HSE06 ΔSCF on r2SCAN geometries predicts that a defect pair of N on the S site and Nb on the Mo site in molybdenite (molybdenum disulfide) (space group P63/mmc, no. 194) (2H polytype, at the measured lattice, charge 0, atom: Mo with 1 N at 2.00 Å and 5 S at 2.40 to 2.43 Å, 2.0 Å from the defect) (remark: such values missed their lab check, which had only other elements) has a Mo 3d binding energy shift with respect to the pristine bulk of -0.05 eV. PBEsol ΔSCF on r2SCAN geometries gives a Mo atom (bonded to 1 O at 2.08 Å, 1 H at 2.13 Å and 6 Mo at 2.58 to 3.20 Å; bonded to the added H; in the electrode's outer plane) at H on O's site (1.0 Å outside the electrode's outer plane) in a stack of amorphous Al2O3 between Mo(110) electrodes with 6.2 more O per nm² (remark: atoms' shifts narrowly missed their lab check; one small model of the interface; the stack has a lower, rebuilt form) a Mo 3d core-level shift relative to the same atom in the defect-free structure of -0.21 eV, a ΔEB^initial(Mo 3d) vs. the same atom without the defect of -0.24 eV and a final-state relaxation contribution to the Mo 3d BE shift vs. the same atom with no defect of 0.03 eV.